Computed values

Calculations on tetragonal La2 O2 Sn3 Y4 [I4/mmm] with HSE06 (remark: doubtful: the average over energy may be far from the value at the Fermi level itself, and can even change the other way) yield a density of states within about 0.4 eV of the Fermi level of 0.461 states/eV per atom.
Calculations on W3MoRu12 [Pmm2] with BEEF-vdW yield a density of states within about 0.4 eV of the Fermi level of 1.027 states/eV per atom.
Calculations on Cr3Ir [Pm-3n] with r2SCAN yield a density of states within about 0.4 eV of the Fermi level of 1.320 states/eV per atom.
With r2SCAN, we obtain for Co substituting for Pd in Ca3Pd2Ag7 [R-3m] (16.7% Co) (remark: doubtful: the cells may be in different spin or electronic states, so their differences needn't come from the stated change) a density of states within about 0.4 eV of the Fermi level of 0.393 states/eV per atom, a spin polarisation near the Fermi level of -1.59 %, a net spin moment of the cell of 2.032 μB and a largest spin moment on one atom of 2.051 μB.
With PBEsol, we obtain for orthorhombic N1 Sc8 Se7 [Fmmm] (close pair) a density of states within about 0.4 eV of the Fermi level of 0.561 states/eV per atom.
Calculations on tetragonal Ni5 Pd4 [I4/mmm] with v2-sregTM yield a density of states within about 0.4 eV of the Fermi level of 1.157 states/eV per atom, a spin polarisation near the Fermi level of -67.85 % and a largest spin moment on one atom of 0.888 μB.
Calculations on Hf2Sb [I4/mmm] with vdW-DF2 yield a density of states within about 0.4 eV of the Fermi level of 0.719 states/eV per atom.
Calculations on the neutral Pt vacancy (next to 6 La and 1 Ru) in rhombohedral La6 Pd1 Pt2 Ru1 [R3] (30-atom cell) with r²SCAN+SOC yield a density of states within about 0.4 eV of the Fermi level of 0.847 states/eV per atom.
Calculations on Zr at the Ti position (site 2 of 2) in orthorhombic Ga1 O1 Ti3 [Cmcm] (1 in 18) with PBEsol yield a density of states within about 0.4 eV of the Fermi level of 0.664 states/eV per atom.
Calculations on tetragonal Co1 Fe1 Ni8 [P4/m] with AM05 yield a density of states within about 0.4 eV of the Fermi level of 1.264 states/eV per atom, a spin polarisation near the Fermi level of -61.81 % and a largest spin moment on one atom of 2.720 μB.
With r2SCAN, we obtain for SrAg5Se4 [Immm] a density of states within about 0.4 eV of the Fermi level of 0.393 states/eV per atom.
With r²SCAN+SOC, we obtain for the neutral Mo vacancy (site 2 of 3) in monoclinic Ag1 Mo5 [C2/m] (36-atom cell) a density of states within about 0.4 eV of the Fermi level of 0.677 states/eV per atom.
Calculations on the neutral Mo vacancy in trigonal Mo2 Ta3 W4 [P-3m1] (36-atom cell) with HSE06 yield a density of states within about 0.4 eV of the Fermi level of 0.498 states/eV per atom.
Calculations on tetragonal C5 Hf1 Nb1 Ti3 [I4mm] with MVS yield a density of states within about 0.4 eV of the Fermi level of 0.198 states/eV per atom.
Calculations on the neutral Pt vacancy (site 1 of 5) in monoclinic Ag7 Pt5 [Pm] (36-atom cell) with SOGGA11 yield a density of states within about 0.4 eV of the Fermi level of 0.484 states/eV per atom.
Calculations on Al substituting for Ge in Zr3Fe3NiGe2 [P31m] (1 in 6) with HSE06 yield a density of states within about 0.4 eV of the Fermi level of 0.425 states/eV per atom, a spin polarisation near the Fermi level of -11.91 %, a net spin moment of the cell of 24.24 μB and a largest spin moment on one atom of 3.149 μB.
Calculations on the neutral Zr vacancy in monoclinic Li2 Mn1 Se4 Zr1 [P2/m] (32-atom cell) with LDA (remark: not the ground state) yield a density of states within about 0.4 eV of the Fermi level of 0.288 states/eV per atom, a spin polarisation near the Fermi level of 79.79 %, a net spin moment of the cell of 16.01 μB and a largest spin moment on one atom of 3.919 μB.
With HSE06, we obtain for tetragonal Nb1 Ru6 Ta2 Ti3 [I4/mmm] a density of states within about 0.4 eV of the Fermi level of 0.708 states/eV per atom.
Calculations on tetragonal Ir5 P1 Zr1 [P4/mmm] with LDA yield a density of states within about 0.4 eV of the Fermi level of 0.612 states/eV per atom.
Calculations on a neutral Cu vacancy in IrCu2Al9 [P4/mmm] (48-atom cell) with HSE06 yield a density of states within about 0.4 eV of the Fermi level of 0.274 states/eV per atom.
Calculations on cubic Cu4 O8 Pd1 [F-43m] with PBEsol yield a density of states within about 0.4 eV of the Fermi level of 0.731 states/eV per atom, a spin polarisation near the Fermi level of 32.05 %, an elastic constant C11 of 112.2 GPa, an elastic constant C12 of 126.6 GPa, an elastic constant C44 of 27.30 GPa and a highest zone-centre vibration of the computed cell of 581.6 cm⁻¹.
With rev-vdW-DF2, we obtain for Pd at the Cu position (site 6 of 6) in monoclinic Cu11 Sb3 [Pm] (1 in 22) a density of states within about 0.4 eV of the Fermi level of 0.269 states/eV per atom.
With r2SCAN, we obtain for the neutral Ta vacancy in cubic Co1 Mg1 Ru1 Ta1 [F-43m] (32-atom cell) a density of states within about 0.4 eV of the Fermi level of 0.509 states/eV per atom.
Calculations on Pt at the Rh position (site 3 of 3) in monoclinic La1 Rh3 [C2/m] (1 in 27) with SOGGA yield a density of states within about 0.4 eV of the Fermi level of 1.016 states/eV per atom.
Calculations on monoclinic Au1 Cu3 V2 [Pm] with PBEsol yield a density of states within about 0.4 eV of the Fermi level of 0.915 states/eV per atom.
With r2SCAN, we obtain for As at the Pd position in tetragonal Ge1 Ni1 Pd1 [P4/nmm] (1 in 8) a density of states within about 0.4 eV of the Fermi level of 0.336 states/eV per atom.
With PBEsol, we obtain for hexagonal ordered Hf0.5Zr0.5N [P-6m2] a density of states within about 0.4 eV of the Fermi level of 0.251 states/eV per atom, a shear modulus (Hill average) of 163.9 GPa, a Young's modulus (Hill average) of 409.4 GPa, an elastic constant C11 of 523.8 GPa, an elastic constant C12 of 150.5 GPa and an elastic constant C13 of 134.3 GPa.
Calculations on tetragonal Co1 Ge1 Mg1 [P4/nmm] with HSE06 yield a density of states within about 0.4 eV of the Fermi level of 0.304 states/eV per atom.
Calculations on Al at the Si position (site 2 of 3) in hexagonal Mg9 Si5 [P6_3/m] (1 in 10) with PBEsol+D3 yield a density of states within about 0.4 eV of the Fermi level of 0.217 states/eV per atom.
With PBEsol, we obtain for the neutral Pd vacancy in CsCl-type CaPd [Pm-3m] (32-atom cell) a density of states within about 0.4 eV of the Fermi level of 0.381 states/eV per atom.
With mBEEF, we obtain for hexagonal As1 Hf1 Sb1 Zr1 [P6_3mc] a density of states within about 0.4 eV of the Fermi level of 0.302 states/eV per atom.
Calculations on the neutral Zn vacancy (site 1 of 2) in rhombohedral ordered Ba0.5Sr0.5Zn [R3m] (28-atom cell) with r2SCAN yield a density of states within about 0.4 eV of the Fermi level of 0.951 states/eV per atom.